Calculated properties

## ZrTiO4 in I-4m2, neutral O vacancy (next to 2 Ti and 1 Zr), under +1.6% of biaxial strain in the (001) plane, 30-atom cell
GGA-PBE results
mean outward NN displacement Δr around the defect: 0.210 Å
max. displacement of host atoms: 0.251 Å

## SrSi2 in Pnma, neutral Sr vacancy (9-fold site), 24-atom cell
GGA-PBEsol results
mean outward NN displacement Δr around the defect: -0.026 Å
max. displacement of host atoms: 0.154 Å

## CrBr3 in R-3, No. 148, neutral Cr vacancy, 32-atom cell
r²SCAN+rVV10 results
mean outward NN displacement Δr around the defect: 0.047 Å
max. displacement of host atoms: 0.151 Å

## ordered Hf0.5Ti0.5Si in Pmc21, No. 26, neutral Ti vacancy, 32-atom cell
GGA-PBEsol results
mean outward NN displacement Δr around the defect: -0.048 Å
max. displacement of host atoms: 0.086 Å

## ordered In0.5Ga0.5AlO3 in R3, No. 146, neutral Al-on-In antisite, 40-atom cell
GGA-PBE results
mean outward NN displacement Δr around the defect: -0.172 Å
max. displacement of host atoms: 0.234 Å

## Mg2ZnO3 in P-3m1, neutral O vacancy (next to 3 Mg and 3 Zn), under +1.2% of biaxial strain in the (0001) plane ({111} on the underlying cubic axes), 24-atom cell
DFT-LDA results
mean outward NN displacement Δr around the defect: -0.040 Å
max. displacement of host atoms: 0.142 Å

## NbMoSe4 in Cm, neutral Se-on-Mo antisite, 36-atom cell
PBE+D3(BJ) results
mean outward NN displacement Δr around the defect: 0.128 Å
max. displacement of host atoms: 0.221 Å

## In5As2Sb3 in Cm, neutral Sb vacancy (site 1 of 3), 30-atom cell
GGA-PBE results
mean outward NN displacement Δr around the defect: -0.150 Å
max. displacement of host atoms: 0.667 Å

## InAlO3 in R32, No. 155, neutral In vacancy, 40-atom cell
GGA-PBE results
mean outward NN displacement Δr around the defect: 0.141 Å
max. displacement of host atoms: 0.488 Å

## ordered MoS0.5Se0.5Te in P3m1, No. 156, neutral S-on-Mo antisite (next to 3 S and 3 Te), 24-atom cell
rev-vdW-DF2 results
mean outward NN displacement Δr around the defect: 0.100 Å
max. displacement of host atoms: 0.128 Å

## CsOs2O6 in Fd-3m, No. 227, neutral Os vacancy, 36-atom cell
GGA-PBEsol results
mean outward NN displacement Δr around the defect: 0.122 Å
max. displacement of host atoms: 0.259 Å

## zircon-type CaCrO4, neutral O vacancy, 36-atom cell
GGA-PBE results
mean outward NN displacement Δr around the defect: 0.320 Å
max. displacement of host atoms: 0.323 Å

## MoN in P63/mmc, No. 194, neutral Mo vacancy (site 1 of 2), under -0.8% of biaxial strain in the (0001) plane, 32-atom cell
GGA-PBEsol results
mean outward NN displacement Δr around the defect: 0.021 Å
max. displacement of host atoms: 0.163 Å

## ordered Mg0.5Zn0.5O in P3m1, No. 156, neutral Mg-on-Zn antisite, 36-atom cell
GGA-PBEsol results
mean outward NN displacement Δr around the defect: -0.008 Å
max. displacement of host atoms: 0.032 Å

## spinel ZnIn2O4, neutral Zn-on-In antisite, 28-atom cell
GGA-PBEsol results
mean outward NN displacement Δr around the defect: -0.062 Å
max. displacement of host atoms: 0.092 Å

## ordered Ta0.5Nb0.5C in P-6m2, No. 187, neutral C vacancy (next to 3 Nb and 2 Ta), 32-atom cell
GGA-PBEsol results
mean outward NN displacement Δr around the defect: 0.019 Å
max. displacement of host atoms: 0.116 Å